{"formula": "ZnCa2Ge", "sg": "Fm-3m, no. 225", "xc": "PET-OMat-S (machine-learned potential)", "E_form [eV/atom]": -0.47}
{"formula": "Zn2PbSrCl8", "sg": "I-4, no. 82", "xc": "DFT (LDA)", "remark": "doubtful: it includes the strain energy of another functional's geometry", "E_form [eV/atom]": -1.66}
{"formula": "Bi6S2Te7", "sg": "C2/m, no. 12", "xc": "DFT (PBEsol)", "E_form [eV/atom]": -0.23}
{"formula": "LaIrSiP", "sg": "P4/nmm", "xc": "PET-OMat-S (machine-learned potential)", "E_form [eV/atom]": -1.19}
{"formula": "Cd4SSe3", "sg": "C2/m", "xc": "DFT (PBEsol)", "E_form [eV/atom]": -0.48}
{"formula": "CdPt3Sr2Sb4", "sg": "P-4m2, no. 115", "xc": "PET-OMat-S (machine-learned potential)", "E_form [eV/atom]": -0.69}
{"formula": "Ga3Sc2YN6", "sg": "Cm, no. 8", "xc": "PET-MAD-S 1.6 (machine-learned potential)", "E_form [eV/atom]": -1.09}
{"formula": "Ti3SnC2Se2", "sg": "P3m1, no. 156", "xc": "DFT (r2SCAN)", "E_form [eV/atom]": -0.74}
{"formula": "Y3InS6", "sg": "Cmc21", "xc": "DFT (r2SCAN)", "E_form [eV/atom]": -2.00}
{"formula": "TaSi2C3", "sg": "P3m1, no. 156", "xc": "DFT (LDA)", "remark": "doubtful: it includes the strain energy of another functional's geometry", "E_form [eV/atom]": 0.49}
{"formula": "Zn4FePt5", "sg": "P4/mmm, no. 123", "xc": "RPA@PBEsol", "remark": "doubtful: it includes the strain energy of another functional's geometry", "E_form [eV/atom]": -0.58}
{"formula": "CaKSbBr2Cl4", "sg": "C2, no. 5", "xc": "DFT (PBEsol)", "E_form [eV/atom]": -1.63}